According to PBEsol, WMoGeSi3 (Amm2) has an average DOS within approximately ±0.2 eV of the Fermi level of 0.106 states/eV per atom.
According to RPBE, Al3NiN (Pm-3m) (in the unit cell of Fe3NiN) has an average DOS within approximately ±0.2 eV of the Fermi level of 0.250 states/eV per atom and a max. atomic spin moment m_s of 0.000 Bohr magnetons.
According to PBEsol, Li2NiAlO4 (C2/m) has an average DOS within approximately ±0.2 eV of the Fermi level of 0.256 states/eV per atom, a spin polarization around the Fermi energy of 99.85 % and a max. atomic spin moment m_s of 0.739 Bohr magnetons.
At the PBE level, NbMo3 (Cmmm) shows an average DOS within approximately ±0.2 eV of the Fermi level of 0.505 states/eV per atom and a ⟨v_F⟩ of 7.024 10⁵ m/s.
According to PBEsol, Mg2CdZnSe4 (P4/mmm) (ε_biax = -1.5% in the (110) plane) (remark: doubtful) has an average DOS within approximately ±0.2 eV of the Fermi level of 0.113 states/eV per atom.
According to PBE, fcc lanthanum has an average DOS within approximately ±0.2 eV of the Fermi level of 1.935 states/eV per atom, a ⟨v_F⟩ of 3.921 10⁵ m/s, a direction-averaged Drude plasma frequency of 5.303 eV and a direction-averaged ρλ of 7.902 10⁻¹⁶ Ω m².
According to LDA, SbNbH8 (C2/m) has an average DOS within approximately ±0.2 eV of the Fermi level of 0.203 states/eV per atom.
According to r2SCAN+D3(BJ), Pb4C3Ge (P-4m2) (+2% equibiaxial strain in (001), other strain components zero) has an average DOS within approximately ±0.2 eV of the Fermi level of 0.187 states/eV per atom.
According to PBE, iron (Fe) (Fm-3m) (remark: doubtful) has an average DOS within approximately ±0.2 eV of the Fermi level of 1.608 states/eV per atom and a ⟨v_F⟩ of 3.766 10⁵ m/s.
According to r2SCAN, a free-standing 2D crystal of InNbS3 (remark: doubtful) has an average DOS within approximately ±0.2 eV of the Fermi level of 0.345 states/eV per atom.
At the RPBE level, cubic niobium nitride shows an average DOS within approximately ±0.2 eV of the Fermi level of 0.465 states/eV per atom and a ⟨v_F⟩ of 8.500 10⁵ m/s.
According to PBEsol, cerium antimonide (CeSb) (Fm-3m) (ε_biax = +1% in the (001) plane) (remark: doubtful) has an average DOS within approximately ±0.2 eV of the Fermi level of 3.343 states/eV per atom and a spin polarization around the Fermi energy of 87.58 %.